Within WC, a Ta-for-Sc substitution (Ta_{Sc}) in InPd4Sc2Zn (R-3m) (1 in every 8 substituted) (remark: doubtful: it includes the strain energy of another functional's geometry) is found to have a substitution energy E_sub of 1.92 eV.
Neutral Mg on the Ca site (Mg_{Ca}) (site 2 of 2) in Ca4H14Mg3 (P31m) (63-atom simulation cell) was studied in r²SCAN, where its mean outward NN displacement Δr around the defect equals -0.079 Å and its largest host-atom relaxation distance equals 0.212 Å.
AlAu2Hf (P6_3/mmc) was studied in PBEsol, where its elastic stiffness constant C33 equals 253.3 GPa, its elastic stiffness constant C44 equals 57.69 GPa, its Voigt-Reuss-Hill Poisson ratio ν_VRH equals 0.342, its longitudinal sound speed in the polycrystalline material equals 4.094 km/s, its transverse acoustic velocity vT in polycrystalline form equals 2.009 km/s and its Debye temperature from elastic constants equals 256.6 K.
A neutral Cs vacancy defect (Vac_{Cs}) in As2Cs2Ge (Ibam) (30-atom simulation cell) was studied in PBEsol (remark: doubtful), where its total spin magnetic moment of the cell equals 0.483 μ_B and its maximum site-projected spin moment equals 0.048 μ_B.
HfIn2Se3 (P2_1/m) was studied in rVV10, where its frequency of the lowest Γ-point optical mode (negative values denote imaginary frequencies) equals 34.90 cm^-1.
Within PBEsol, a MgMnP(100) slab (P4/nmm) (5.6 Å slab) is found to have a γ_surf of 1.52 J/m^2.
a F6Mn2Sn(11-20) slab (P-31m) (8.3 Å slab) was studied in r2SCAN+rVV10, where its magnetic moment equals 1.11 μB/atom.
Within LDA, HfMoN (P4/nmm) (remark: doubtful: it includes the strain energy of another functional's geometry) is found to have an enthalpy of formation of -1.45 eV per atom.
A 2D form of Ge3O8Sn5 (Pmm2) (N = 2 layers) was studied in r2SCAN+rVV10, where its mean nearest-neighbor separation equals 2.110 Å, its thickness between the outermost atoms equals 16.39 Å and its average spacing between neighboring layers equals 9.356 Å.
A W-for-Mg substitution (W_{Mg}) in Mg3N2 (Ia-3) (1 in every 24 substituted) was studied in r²SCAN, where its total spin magnetic moment of the cell equals 2 μ_B and its maximum site-projected spin moment equals 0.821 μ_B.
Within r²SCAN, a neutral Au vacancy defect (Vac_{Au}) (next to 8 Au, 4 Hf and 2 Zr) in Au2HfZr (P4mm) (32-atom cell, chemical potentials of the pure elements) is found to have an E_f of 2.09 eV.
a Ni2Pt(100) slab (C2/m) (11.6 Å slab) was studied in PBEsol, where its magnetic moment equals 0.60 μB/atom.
Within r²SCAN, a neutral Se vacancy defect (Vac_{Se}) (next to 1 Sn and 2 Ta) in a sheet of Se6Sn2Ta (27-atom simulation cell) is found to have a work function φ of 5.01 eV.
an AlRh2Ti(100) slab (I4/mmm) (4.1 Å slab) was studied in r²SCAN, where its near-Fermi-level density of states (DOS, window half-width ≈ 0.2 eV) equals 0.744 states/eV per atom.
A Si-for-Ga substitution (Si_{Ga}) in MAX-phase CGaTi2 (1 in every 8 substituted) was studied in r²SCAN, where its substitution energy E_sub equals -0.15 eV.
Within HSE06, Ca2O7V2 (C2/m) is found to have an a of 7.234 Å, a b-axis lattice constant of 9.301 Å, a cell length c of 4.951 Å, a density of 3.003 g cm⁻³, a mean nearest-neighbor separation of 1.806 Å and a conventional unit cell angle β of 102.5 degrees.
A (11-20)-oriented slab of InNTi2 (thickness: approx. 9 Å, indexing: ordered cell, substitution: Sc for outermost In) was studied in PBEsol, where its mean nearest-neighbor separation equals 2.223 Å, its thickness between the outermost atoms equals 7.950 Å and its nearest-neighbor distance between a substituted site and the rest of the film equals 2.993 Å.
Within PBEsol, Ge3PbTe12 (I4/mmm) is found to have an enthalpy of formation of -0.03 eV per atom.
an Ag2S6TeV3(10-10) slab (P-62m) (9.4 Å slab) was studied in PBEsol, where its work function φ equals 4.57 eV.
A neutral Ta vacancy defect (Vac_{Ta}) in AlB8Mg2Ta (P6/mmm) (48-atom simulation cell) was studied in r²SCAN, where its near-Fermi-level density of states (DOS, window half-width ≈ 0.4 eV) equals 0.129 states/eV per atom.
a Co3GeNb2(10-10) slab (P6_3/mmc) (4.2 Å slab) was studied in PBEsol, where its near-Fermi-level density of states (DOS, window half-width ≈ 0.2 eV) equals 1.342 states/eV per atom.
Within PBEsol, AsPVW (Pmn2_1) is found to have an enthalpy of formation of -0.51 eV per atom.
In the lab, undoped GeO2 (rutile, P42/mnm) shows a band gap of 4.68 eV. Within HISS, a W-for-Ge substitution (W_{Ge}) in rutile GeO2 (1 in every 16 substituted) (remark: doubtful) is found to have a calculated largest spacing between adjacent energy levels near the Fermi level of 2.200 eV.
Within r²SCAN, a neutral Pd vacancy defect (Vac_{Pd}) (site 2 of 3) in AgAu2Pd5 (Pbam) (32-atom cell, chemical potentials of the pure elements) is found to have an E_f of 1.15 eV.
A neutral Li vacancy defect (Vac_{Li}) in F6LiTc (Fm-3m) (32-atom simulation cell) was studied in PBEsol, where its near-Fermi-level density of states (DOS, window half-width ≈ 0.4 eV) equals 1.013 states/eV per atom.
Within r²SCAN, an orthorhombic GdInO3(100) slab (8.8 Å slab) is found to have an EA of 3.68 eV.
an AlCoCuIr(110) slab (F-43m) (4.1 Å slab) was studied in optPBE-vdW, where its near-Fermi-level density of states (DOS, window half-width ≈ 0.2 eV) equals 1.306 states/eV per atom, its near-EF spin polarization equals -64.49 % and its maximum site-projected spin moment equals 1.606 μ_B.
Within PBEsol, a neutral W vacancy defect (Vac_{W}) (site 2 of 2) in CrN4TaW2 (P1) (32-atom simulation cell) is found to have a near-Fermi-level density of states (DOS, window half-width ≈ 0.4 eV) of 0.337 states/eV per atom, a near-EF spin polarization of -3.18 %, a total spin magnetic moment of the cell of 0.839 μ_B and a maximum site-projected spin moment of 2.197 μ_B.
a Fe2O7P2(010) slab (C2/m) (12.0 Å slab) was studied in r²SCAN, where its calculated band gap equals 0.21 eV.
Within DD-RSH-CAM, neutral Al on the As site (Al_{As}) in Al3AsSb2 (P6_3mc) (48-atom simulation cell) is found to have a calculated largest spacing between adjacent energy levels near the Fermi level of 0.224 eV and a maximum site-projected spin moment of 0.355 μ_B.
A neutral La vacancy defect (Vac_{La}) in GeLaNi (P6_3/mmc) (24-atom simulation cell) was studied in r²SCAN, where its mean outward NN displacement Δr around the defect equals 0.010 Å and its largest host-atom relaxation distance equals 0.111 Å.
Cd2HgTe6Zn3 (P31m) was studied in WC (remark: doubtful: it includes the strain energy of another functional's geometry), where its enthalpy of formation equals -0.33 eV per atom.